Simulation summary

Calculations on a (001) slab of vanadium dioxide(R) (5.6 Å film) with SevenNet-0 (machine-learned potential) yield an E_surf of 0.97 J m-2.
With PBE, we obtain for a (110) slab of HZO (HfZrO4) (space group #88) (7.1 Å film) an electron affinity χ of 2.27 eV.
With LAK, we obtain for neutral interstitial Te in ReSTe (space group #119) (24-atom cell, from the pure elements) (remark: doubtful: it includes the strain energy of another functional's geometry) a formation enthalpy of 6.63 eV.
With SevenNet-0 (machine-learned potential), we obtain for a (11-20)-oriented 3R-copper indium oxide surface (6.7 Å film) an E_surf of 0.72 J m-2.
Calculations on CsRb3Au4 (space group P4/mmm) with AM05 yield a G_VRH of 7.26 GPa, a polycrystalline Young's modulus (Hill) of 17.98 GPa, an elastic stiffness constant C11 of 21.26 GPa and an elastic stiffness constant C12 of 5.74 GPa.
Calculations on a (110)-oriented D03 triiron silicide surface (5.9 Å film) with PBEsol yield a net spin moment of 1.55 μB per atom.
Calculations on TaMo2 (space group #63) with EAM (force field) (remark: without LO-TO splitting) yield a highest phonon wavenumber at q = 0 (without LO–TO splitting) of 254 cm-1.
Calculations on a neutral N interstitial in Mg2AlB6 (space group #191) (36-atom cell, from the pure elements) with PET-MAD-S 1.6 (machine-learned potential) yield a formation enthalpy of 1.50 eV.
Calculations on a (11-20)-oriented MoOs surface (space group #187) (8.3 Å film) with PBEsol yield a nearest-neighbor distance averaged over all atoms of 2.568 Å, a distance between the top and bottom atomic planes of the slab of 6.723 Å and a minimum nearest-neighbour distance of 2.531 Å.
Calculations on a (001)-oriented B20 manganese monosilicide surface (8.9 Å film) with LDA yield a net spin moment of 0.71 μB per atom.
Calculations on a (010)-oriented Sr3As4 surface (space group #43) (4.4 Å film) with SCAN (remark: doubtful: it includes the strain energy of another functional's geometry) yield an E_surf of 0.56 J m-2.
With PBE, we obtain for CuNi3Sn2 (space group Immm) a computed VBM–CBM gap of 0.00 eV.
With rVV10, we obtain for a 2D slab of InGaSe2 (space group #8) (3 layers) a computed Eg (direct) of 1.197 eV.
With PBEsol, we obtain for MgCuO2 (space group P21/m) a computed maximum gap around the Fermi energy of 1.226 eV and a computed gap between the highest occupied and lowest unoccupied levels of 0.000 eV.
With PBE+D3, we obtain for SnSi2S3O3 (space group P1) an energy relative to the composition-weighted average of SnSi2O6 and SnSi2S6 in their C2 forms of 49.96 meV per atom.
With PBEsol, we obtain for P-site S (next to 6 Mn and 3 Ni) in MnNiP (space group #189) (1 in 9) an average DOS within approximately ±0.4 eV of the Fermi level of 0.676 states/eV per atom, a spin polarization ratio near the Fermi energy of -42.95 %, a net magnetic moment of the simulation cell (spin only) of 19.79 μ_B and a highest spin magnetic moment among all atomic sites of 2.139 μ_B.